First-principles data

Calculations on Al$_2$InScN$_4$ (P2/m) with DFT-r2SCAN yield a shortest bond length from Al to its first coordination sphere of 2.069 Å and a d$_{max}$ from Al to its first coordination shell of 2.110 Å.